[DFT-r2SCAN] Ta4C3 in R3m, (10-14) surface: surface energy per unit area = 2.75 J/m2
[DFT-r2SCAN] Zr3TiN4 in Pm-3m: density = 6.80 g/cm³, decomposition energy (negative if stable) = 63 meV/atom, E_coh per atom = 7.00 eV/atom, DOS at EF = 0.37 per eV per atom